Computed values

| formula | system | method | remark | E_seg,min (from a bulk Rh substitutional site, negative if bound) [eV] |
|---|---|---|---|---|
| cobalt impurity at the CSL Σ3 (111)[1-10] symmetric tilt boundary in face-centred cubic rhodium | 1 solute atom per 0.75 nm² | RPBE | the same calculation in r2SCAN missed its lab check | -0.07 |